Computed values

## monoclinic HfO2 [P2_1/c], Si–vacancy defect pair (Si_Hf–V_Hf), charge -3, spin 1/2, about C1 symmetry, nucleus: O with 4 Hf at 2.13 to 2.24 Å, 2.75 Å from the atom with the most spin
r²SCAN on HSE06 geometries results
quadrupole coupling eQVzz/h of ¹⁷O: -0.59 MHz
net spin on the atom (in its Voronoi cell): 0.018 electrons